Q: What does WC give for Pb2HgSSe2 (space group No. 156)?
A: The average electron effective mass is 0.11 mₑ.